AgSi2P3 (Imm2, orthorhombic); HSE06; computed electronic band gap: 0.35 eV
HfMoSi (hafnium molybdenum silicide) (P-62m, hexagonal); PBE; formation enthalpy: -0.62 eV/atom
Li2ThTc2O7 (lithium thorium technetium oxide) (I4/mmm, tetragonal); r2SCAN; net magnetization: 0.00 μB per atom
Lu3Pd3Ge2Si (P-62m, hexagonal); PBE; net magnetization: 0.00 μB per atom
MnGeTe2 (Pmn21); r2SCAN+rVV10; average volume per atom: 28.7 A^3/atom
Lu2HgSe4 (lutetium mercury selenide) (P2/m, monoclinic); r2SCAN+rVV10; net magnetization: 0.00 μB per atom
Ba2Mg4PtHg3 (P4mm); r2SCAN; density ρ: 7.25 g/cm^3; E_coh: 2.26 eV/atom; DOS at EF: 0.64 per eV per atom
C2H4N3S2Cl (P-1, triclinic); r2SCAN+D4; formation enthalpy: -0.24 eV/atom
CaMg2P2 (calcium magnesium phosphide) (P-3m1, trigonal); r2SCAN; net magnetization: 0.00 μB per atom
TaIrSn (F-43m); PBE; formation enthalpy: -0.51 eV/atom
Y3Ir2PdSn3 intermetallic (P-62m, hexagonal); r2SCAN; formation enthalpy: -0.92 eV/atom
Fe7GaN2 (Fm-3m); r2SCAN; formation enthalpy: -0.06 eV/atom
AuTaF8 (gold tantalum fluoride) (P-1, triclinic); r2SCAN+rVV10; net magnetization: 0.00 μB per atom
La2Os2I (P-3m1); r2SCAN+rVV10; average volume per atom: 30.2 A^3/atom
KHP2O6 (C2, monoclinic); r2SCAN; formation enthalpy: -2.17 eV/atom
NpPd2Ge2 (neptunium palladium germanide) (P4/nmm, tetragonal); r2SCAN; average volume per atom: 18.8 A^3/atom